Computed values

With HSE06+D3(BJ), we obtain for Hf3Ti2S5Se5 in Cm a calculated smallest direct gap of 0.706 eV.
Calculations on W2Se3Te in P2/m with TASK yield a calculated smallest direct gap of 1.448 eV.
Calculations on the (100) Sr2TiO3F2 surface in P4/nmm (film thickness 7.5 Å) with r2SCAN+D3(BJ) yield a calculated smallest direct gap of 3.929 eV.
With HSE06, we obtain for the (101) MgGa2Te4 surface in I-42m (film thickness 5.4 Å) a calculated smallest direct gap of 2.071 eV.